First-principles data

When Sc substituting for Zn in InGaZnO4 in R3m (1 in 4) is calculated with PBEsol, the substitution energy is -3.95 eV.
When Ti substituting for Pt in Pt2Al3 in P-3m1 (1 in 18) is calculated with rev-vdW-DF2 (remark: doubtful: it includes the strain energy of another functional's geometry), the substitution energy is 3.65 eV.
When bromine on the tellurium site in CdI2-type PdTe2 (1 of 18 replaced) is calculated with r2SCAN, the substitution energy is -0.13 eV.
When sulfur on the phosphorus site in tetragonal CaFeIrP2 in No. 119 (1 of 10 replaced) is calculated with HSE06 (remark: doubtful: the cells may differ in a second way, such as a distortion that only some of them made, so their differences needn't come from the stated change), the substitution energy is 1.38 eV.